1. Mo3 Si1 (space group #223), Mo-site Ti (Ti(Mo)), rich limits from the elemental reference phases or the onset of spontaneous vacancy formation, neglecting secondary compound phases: RPBE on r²SCAN geometries (remark: not checked against measurements) defect formation energy of dissolved Ti, Mo-rich chemical potentials, bulk Ti reference -0.81 eV, defect formation energy of dissolved Ti, Si-rich chemical potentials, bulk Ti reference -1.22 eV
2. Si2 Ti1 (space group #63), interstitial Ga atom (Ga(i)): RPBE on r²SCAN geometries (remark: not checked against measurements; it pushes an atom of Si off its site) heat of solution of Ga from bulk gallium 4.13 eV
3. Al1 C1 Ta2 (space group #194), Ta-site Rh (Rh(Ta)): r2SCAN (remark: not checked against measurements) solution energy of Rh relative to bulk Rh and bulk Ta 1.60 eV
4. In_i in amorphous CaMgSi2O6, charge state +1, EF at midgap, averaged over the lowest-energy site of each cell: DD-PBE0 on r²SCAN geometries (remark: not checked against measurements; a learned potential made the glass) solution energy with a gas-phase In atom as reference -1.62 eV
5. Si1 Ti1 (space group #62), Ti-site Ni (Ni(Ti)): r2SCAN (remark: not checked against measurements) solution energy of Ni relative to bulk Ni and bulk Ti 2.49 eV
6. Nb4N3 (space group I4/mmm), Cl trapped at a vacancy of Nb, the lowest of the inequivalent Nb sites, Cl next to 5 Nb and 8 N, including the vacancy's formation, Cl taken from HCl with release of H2, removed Nb referred to the pure element: PBEsol on rescaled r²SCAN geometries (remark: not checked against measurements) heat of solution without zero-point correction 2.81 eV, solution energy E_sol with r²SCAN ZPE 2.81 eV
7. N1 Ta2 (space group #162), Ta-site Sc (Sc(Ta)), rich limits from the elemental reference phases or the onset of spontaneous vacancy formation, neglecting secondary compound phases: r2SCAN (remark: not checked against measurements) defect formation energy of dissolved Sc, Ta-rich chemical potentials, bulk Sc reference -0.90 eV, defect formation energy of dissolved Sc, N-rich chemical potentials, bulk Sc reference -2.44 eV
8. glassy TiSi2O6, one CH4 molecule, energetically preferred site in one glass model, centered 3.2 Å from the nearest atom of the unperturbed network, closest approach H–O at 2.72 Å: PBE0-D3(BJ) on r²SCAN+rVV10 geometries (remark: not checked against measurements; a learned potential made the glass) E_sol (vs. free gas, < 0 if bound) -0.39 eV
9. Ti2N (space group P42/mnm), interstitial S, most stable site, S takes a site of N and pushes that atom out, S next to 6 Ti, host N displaced off the lattice sites, S taken from H2S with release of H2: r2SCAN (remark: not checked against measurements; the lowest interstitial has a host atom off its site, which may take a high barrier to reach; in the undisturbed crystal it would dissolve less, bind to vacancies more strongly and perhaps move faster) heat of solution without zero-point correction 0.06 eV, ZPE-corrected solution energy 0.00 eV
10. Mg_i in amorphous La2Si2O7, charge state +2, EF at midgap, averaged over the lowest-energy site of each cell: r²SCAN+rVV10 on r²SCAN geometries (remark: not checked against measurements; a learned potential made the glass; the glass settled further in some cells) insertion energy relative to bulk Mg -3.78 eV, solution energy with a gas-phase Mg atom as reference -5.60 eV
11. IrAl (space group Pm-3m), I trapped at a vacancy of Ir, I next to 8 Al and 6 Ir, including the vacancy's formation, I taken from HI with release of H2, removed Ir referred to the pure element: RPBE on rescaled r²SCAN geometries (remark: not checked against measurements; the real crystal is probably full of vacancies, unlike this ideal one) heat of solution without zero-point correction 7.85 eV, solution energy E_sol with r²SCAN ZPE 7.87 eV
12. a-Si:H (10% H, H12Si108 cell), one Xe atom, energetically preferred site in one glass model, centered 2.13 Å from the nearest atom of the unperturbed network, closest approach Xe–H at 2.62 Å: r²SCAN+rVV10 (remark: not checked against measurements; a learned potential made the glass) E_sol (vs. free gas, < 0 if bound) 0.63 eV, zero-point energy correction to the solution energy 0.01 eV
13. Al1 C1 V2 (space group #194), vanadium-site Ge (Ge(V)): optB86b-vdW on r²SCAN geometries (remark: not checked against measurements) solution energy of Ge relative to bulk Ge and bulk V 3.89 eV
14. RhSi (space group Pnma), Be on Si's site, rich limits set by the pure elements or spontaneous vacancies, ignoring other compounds: PBEsol on r²SCAN geometries (remark: not checked against measurements) defect formation energy of dissolved Be, Rh-rich chemical potentials, bulk Be reference -0.57 eV, defect formation energy of dissolved Be, Si-rich chemical potentials, bulk Be reference 1.20 eV
15. Al1 Ni1 (space group #221), Ni-site Y (Y(Ni)), rich limits from the elemental reference phases or the onset of spontaneous vacancy formation, neglecting secondary compound phases: optB86b-vdW on r²SCAN geometries (remark: not checked against measurements; may not be converged with the cell's size) defect formation energy of dissolved Y, Ni-rich chemical potentials, bulk Y reference 3.62 eV, defect formation energy of dissolved Y, Al-rich chemical potentials, bulk Y reference 2.55 eV
16. N1 Ta1 (space group #187), N-site Cd (Cd(N)): RPBE on r²SCAN geometries (remark: not checked against measurements; a structure wasn't relaxed in its final electronic state; may not be converged with the cell's size) solution energy of Cd relative to bulk Cd and N2 12.77 eV
17. interstitial Ni in amorphous SiOCN containing 11% H, charge state q = 0, lowest-energy site per supercell, averaged over supercells: DD-PBE0 on r²SCAN geometries (remark: not checked against measurements; the glass is a bond-switching model) solution energy with a gas-phase Ni atom as reference -1.78 eV
18. glassy As2Se3, one HF molecule, energetically preferred site in one glass model, centered 2.72 Å from the nearest atom of the unperturbed network, closest approach H–Se at 2.17 Å: r²SCAN on r²SCAN+rVV10 geometries (remark: not checked against measurements; a learned potential made the glass) E_sol (vs. free gas, < 0 if bound) -0.36 eV
19. an extra W atom in organosilicate glass (SiCOH) with one methyl group to three Si, charge +1, Fermi level at mid-gap, mean over cells' lowest sites: PBEsol on r²SCAN geometries (remark: not checked against measurements; the glass is a bond-switching model) insertion energy relative to bulk W 6.28 eV, solution energy with a gas-phase W atom as reference -2.87 eV
20. Ir1 O2 (space group #136), O-site Ag (Ag(O)): r2SCAN (remark: not checked against measurements) solution energy of Ag relative to bulk Ag and O2 6.84 eV
21. Al3 Ni2 (space group #164), Ni-site Rh (Rh(Ni)), rich limits from the elemental reference phases or the onset of spontaneous vacancy formation, neglecting secondary compound phases: RPBE on r²SCAN geometries (remark: not checked against measurements) defect formation energy of dissolved Rh, Ni-rich chemical potentials, bulk Rh reference -0.51 eV, defect formation energy of dissolved Rh, Al-rich chemical potentials, bulk Rh reference -1.99 eV
22. Al1 N2 Ti1 (space group #141), Al-site Ir (Ir(Al)), alloy with ordered site occupancies: PBEsol on r²SCAN geometries (remark: not checked against measurements) solution energy of Ir relative to bulk Ir and bulk Al 4.83 eV
23. amorphous ZrSiO4, one N2 molecule, at one cell's lowest site, centred 2.25 Å from the nearest atom of the undisturbed glass, closest contact N to O 2.49 Å: r²SCAN+rVV10 (remark: not checked against measurements; a learned potential made the glass) E_sol (vs. free gas, < 0 if bound) 0.26 eV, zero-point energy correction to the solution energy 0.07 eV
24. Ni1 Si1 (space group #62), Br trapped at a vacancy of Si, Br coordination: 6 Ni + 2 Si, vacancy E_f included, Br ref.: HBr with H2 evolved, Si ref.: pure element: PBEsol on rescaled r²SCAN geometries (remark: not checked against measurements) heat of solution without zero-point correction 3.60 eV, solution energy E_sol with r²SCAN ZPE 3.61 eV